| Crystal | Symmetry | experiment | Theory | Result |
|---|---|---|---|---|
| trigonal barium nickel manganese oxide (Ba2NiMnO6) | P-3m1, trigonal | - | r2SCAN+U | calculated band gap 1.9 eV |
| zinc blende aluminum arsenide | F-43m, cubic | density 3.7 g/cm³, cohesive energy 3.78 eV per atom (bulk 3D crystal) | r2SCAN+rVV10 | density ρ 3.72 g/cc; formation energy with respect to competing phases -608 meV/atom; E_coh 4.01 eV per atom |